Computed values

Task: estimate the LAK on r2SCAN geometries result for an O atom (bonded to 3 Ga; 2.85 Å from the defect) at an O vacancy (charge +2; the missing O was bonded to 2 In, 1 Ga and 1 Zn; nearest metals Zn at 2.5 Å, In at 2.5 Å, Ga at 2.7 Å, In at 2.8 Å and Zn at 3.1 Å) in InGaZnO₄ in the amorphous phase (remark: such values missed their lab check; a learned potential made the glass).
Answer: quadrupole coupling C_Q of ¹⁷O 4.82 MHz